With PET-OMat-S (machine-learned potential), we obtain for C3 Hf2 Zr1 in I4/mmm, #139 (on the lattice of Hf2TiC3) (remark: without LO-TO splitting) a top optical phonon of 676 cm-1. With PW91, we obtain for ZrGeO4 in Cmmm a mean electron mass of 0.38 m_e. With vdW-DF-cx, we obtain for C4 Hf1 Si2 Ti1 in P3m1, #156 (-1.5% biaxial strain in the (0001) plane) a theoretical band gap of 0.9 eV. Calculations on zinc-blende CdSe in F-43m (+1.5% biaxial strain in the (111) plane) with PET-OMat-S (machine-learned potential) (remark: without LO-TO splitting) yield a top optical phonon of 152 cm-1. Experiment gives unstrained CdSe (zincblende, F-43m) a zone-centre TO phonon of 169 cm⁻¹ (300 K).